Calculated properties

We ran DFT-r2SCAN on LuTa5C6 [C2/m] and found that its formation energy is -0.73 eV/atom. When Nb2WRe5N12 [P321] is calculated with DFT-PBEsol, the formation energy is -0.42 eV/atom. We ran DFT-r2SCAN on LiP3H2 [Cc] and found that its formation energy is -0.23 eV/atom. We ran DFT-HSE06 on CuZn2ScS4 [I-42m] and found that its formation energy is -1.14 eV/atom. When MgHfGe3O9 [P-1] is calculated with DFT-r2SCAN, the formation energy is -2.34 eV/atom. When KMo6S8 [R-3] is calculated with DFT-r2SCAN, the formation energy is -0.90 eV/atom. When CsVF3 [P63/mmc] is calculated with r²SCAN+U, the formation energy is -3.02 eV/atom. We ran DFT-r2SCAN on LiCa6LaTi8O24 [Pm] and found that its formation energy is -3.42 eV/atom.